HISS predicts that a (100) film of BaMgGa3 (about 14 Å thick, with Sn for the outermost Ga) has a N(E) within ~0.2 eV of EF of 0.281 states/eV per atom.
PBEsol predicts that KNa3Ag2SbBi [Pm] (remark: doubtful) has a direction-averaged optical dielectric constant of 12.54 and a directionally averaged long-wavelength refractive index of 3.541.
PBEsol gives a (001) surface slab of Sn6Pd4La (about 10 Å thick (on the ordered crystal's own axes), with Pb for the outermost Sn) a mean nearest-neighbour distance of 2.694 Å, a thickness d from the bottommost to the topmost atom of 9.427 Å and a distance from a substituted site to the nearest host atom in the film of 2.858 Å.
HSE06 predicts that the (100) surface of Fe8Pt [I4/mmm] (8.6 Å film) has a N(E) within ~0.2 eV of EF of 0.297 states/eV per atom, a DOS spin polarization near EF of -20.02 % and a maximum site-projected spin moment of 3.331 μB.
HSE06 predicts that a neutral rubidium vacancy (16-fold site) in Au2Rb4O [C2/m] (35-atom cell) has a theoretical E_LUMO − E_HOMO of 0.564 eV, a net spin magnetization integrated over the cell of 1 μB and a maximum site-projected spin moment of 0.096 μB.
HSE06 gives Al8In [I4/mmm] a N(E) within ~0.2 eV of EF of 0.377 states/eV per atom.
LDA gives Zn4VTi(101) [P4/mmm] (10.6 Å film) a N(E) within ~0.2 eV of EF of 0.847 states/eV per atom.
r2SCAN+SOC gives GaPdSc(001) [Pnma] (7.5 Å film) a surface energy γ of 1.9 J m⁻².
SevenNet-l3i5 (machine-learned potential) predicts that a neutral carbon vacancy in Ru3HfC [Pm-3m] (40-atom cell, from the pure elements) has a ΔEf of 0.5 eV.
r2SCAN predicts that TaZrO4(001) [P2_1/c] (7.9 Å film) has a surface energy γ of 1.5 J m⁻².
r2SCAN predicts that AlB2P2As [I-4m2] has a cell volume per atom of 15 Å3/atom.
HSE06 predicts that neutral sulfur on the silver site in AgMgCsS2 [Cmme] (30-atom cell) has a theoretical widest DOS gap near the Fermi level EF of 2.242 eV, a theoretical E_LUMO − E_HOMO of 1.024 eV, a net spin magnetization integrated over the cell of 1 μB and a maximum site-projected spin moment of 0.334 μB.
PET-OMat-S (machine-learned potential) gives the (0001) surface of In2Se [P63/mmc] (5.6 Å film) a surface energy γ of 0.1 J m⁻².
r2SCAN+SOC predicts that AlGa5Y [P4/mmm] has a N(E) within ~0.4 eV of EF of 0.356 states/eV per atom.
HSE06 gives ReRb2Br6(110) [Fm-3m] (11.1 Å film) (remark: not the ground state) a surface energy γ of 0.1 J m⁻².
HSE06 gives SnCd2S2Se [P3m1] a theoretical widest DOS gap near the Fermi level EF of 0.426 eV and a theoretical E_LUMO − E_HOMO of 0.426 eV.